Simulation summary

Task: estimate the a collision-limit estimate on CCSD(T)//PBE0-D3(BJ) result for the gas-phase reaction SiH3Et → SiH2Et + H (remark: not checked against measurements).
Answer: log10 of an upper bound on the high-pressure rate constant in s⁻¹ (200 °C) -25.9, log10 of an upper bound on the high-pressure rate constant in s⁻¹ (300 °C) -18.4 and log10 of an upper bound on the high-pressure rate constant in s⁻¹ (400 °C) -13.1